Simulation summary

- Hf3TiS8 (space group P-4m2): MACE-MPA-0 (machine-learned potential) atomic volume 19.9 Å3/atom
- PtAgCu4 (space group Pm), +0.5% isotropic strain within the (001) plane: MACE-MPA-0 (machine-learned potential) total energy per atom referenced to zero strain 0.526 meV/atom, ⟨σ_∥⟩ (tension positive) 1.214 GPa